Simulation summary

Within an optimally tuned hybrid (PBE-based), K2CuTaSe4 [Fddd] is found to have an optimally tuned α_SR of 32.3 % and a mean-square spread of the Wannier orbital chosen for optimal tuning of 2.49 Å².